formula; symmetry; theory; G-modulus [GPa]; Young's modulus E [GPa]; transverse contraction ratio; volumetric mass density [g cm⁻³]; modulus of hydrostatic compression [GPa]; universal anisotropy index (5G_V/GR + KV/KR − 6)
La4RuSn3; #25; r2SCAN; 27.3; 70.6; 0.29; 6.94; 56.3; 0.40